Simulation summary

CoTeBr (C2/m), neutral Co-on-Te antisite, 36-atom cell, from the pure elements; r²SCAN+rVV10 (remark: doubtful); formation energy E_f: 2.84 eV
Ga₅N₄P (R3m), neutral gallium monovacancy (site 2 of 5), 30-atom cell, from the pure elements; r2SCAN; formation energy E_f: 6.21 eV
ordered In₀.₅Al₀.₅P₀.₅Sb₀.₅ (P3m1), neutral indium monovacancy, 36-atom cell, from the pure elements; PBEsol; formation energy E_f: 0.48 eV
SrMg2Ti2O7 (Imm2), neutral Mg-on-Ti antisite, 24-atom cell, from the pure elements; r2SCAN (remark: doubtful); formation energy E_f: 6.41 eV
Sn₄Ge₃ (P1), neutral germanium monovacancy (site 5 of 6), 28-atom cell, Ge-rich; MACE-MPA-0 (machine-learned potential); formation energy E_f: 0.60 eV
LaSrTeSe (R3m), neutral selenium monovacancy, 28-atom cell, from the pure elements; r²SCAN+D3(BJ)-ATM; formation energy E_f: 5.22 eV
Ba4Se2IBr (P2/m), neutral I vacancy, 32-atom cell, from the pure elements; r²SCAN+SOC (remark: doubtful: it includes the strain energy of another functional's geometry); formation energy E_f: 3.59 eV
ordered Sn₀.₅Ge₀.₅Se (Cm), neutral selenium monovacancy (site 3 of 8), 48-atom cell, from the pure elements; HSE06 (remark: doubtful: it includes the strain energy of another functional's geometry); formation energy E_f: 2.12 eV